Simulation summary

crystal	space group	theory	remark	ΔH<sub>mix</sub> relative to GaN (Fm-3m) and GaP (Fm-3m) [meV atom⁻¹]
Ga<sub>8</sub>P<sub>5</sub>N<sub>3</sub>	I4/mmm, #139	MACE-MPA-0 (machine-learned potential)	doubtful: the cell and its end members may not have kept one structure	228.8